Simulation summary

PbCu₂O₄ (lead copper oxide) (I4₁/a), (101) surface by r2SCAN+U+rVV10 -> surface formation energy 1.30 J m-2
PbCd₂Te₄ (lead cadmium telluride) (I4̄2m), (105) surface by r2SCAN+rVV10 -> surface formation energy 0.28 J m-2
Hf₃SbS (P4/nmm), (001) surface by r2SCAN+D4 -> surface formation energy 0.31 J m-2
Ca₄Fe₁₄O₂₅ (calcium iron oxide) (R32), (0001) surface by r2SCAN+U (remark: may be polar) -> surface formation energy 1.18 J m-2
kotulskite (palladium monotelluride) (P6₃/mmc), (213̄0) surface by r²SCAN -> surface formation energy 0.50 J m-2
PbHf3Si4O16 (P-4m2), (210) surface by r2SCAN+rVV10 -> surface formation energy 1.72 J m-2
Co₃WN₄ (cobalt tungsten nitride) (Pmn2₁), (110) surface by r²SCAN -> surface formation energy 1.20 J m-2
In₇GeCAs₇S₃₂ (P1), (100) surface by r²SCAN (remark: may be polar) -> surface formation energy 0.30 J m-2
TiTa₂ON₄ (Cmcm), (011) surface by r²SCAN -> surface formation energy 1.22 J m-2
Cu₅InSi₂Se₈ (P1), (110) surface by r²SCAN -> surface formation energy 0.28 J m-2
Rb-Pt-In-Ga compound RbPt₃In₅Ga (P3m1), (0001) surface by r2SCAN+rVV10 -> surface formation energy 0.48 J m-2
SrLa8Zr7N16 (P-1), (010) surface by r²SCAN -> surface formation energy 1.07 J m-2